Q: What does PET-OMat-S (machine-learned potential) give for LaIn2BiTe2S2 in P2/m (remark: doubtful: the cell and its end members may not have kept one structure)?
A: The mixing energy relative to LaIn2BiTe4 and LaIn2BiS4 in the P2/m structure is 19.77 meV per atom.

Q: What does PET-MAD-S 1.6 (machine-learned potential) give for BaPbSO6 in P312 (remark: without LO-TO splitting)?
A: The ω_max(Γ) is 707 cm^-1.